First-principles data

Calculations on In2K2O6Ru in No. 12 with DFT-r2SCAN yield a ΔH_f of -1.6 eV per atom.